[r2SCAN] hcp Ru (11-22)[1-100] symmetrical tilt grain boundary containing P, dopant on Ru site, 1.06 dopant atoms/nm²: shortest P–Ru interatomic distance = 2.45 Å, Bader charge on the phosphorus solute = -0.35 e, expansion normal to the boundary relative to the clean boundary = -0.02 Å
[r2SCAN] P occupying Ru sites at a symmetric tilt boundary in CsCl-type RuAl (Σ = 5, boundary plane (310), tilt axis [001]), 3.55 solute atoms/nm² (remark: the solute changed the boundary's structure): shortest P–Ru interatomic distance = 2.26 Å, shortest P–Al interatomic distance = 2.27 Å, expansion normal to the boundary relative to the clean boundary = 0.15 Å